| Crystal | System | Method | Remark | Equivalent sphere diameter above which it is more stable than the rutile (P42/mnm) phase (at that phase's density) [nm] |
|---|---|---|---|---|
| Wulff-shaped particle of brookite (Pbca) TiO2 | with water at a chemical potential of -1.0 eV from a free molecule's energy at 0 K, from bulk and surface energies alone | r2SCAN on r2SCAN+rVV10 geometries | the same calculation in r2SCAN+rVV10 missed its lab check; probably wrong, as the bulk phases come out in the wrong order | 3.4 |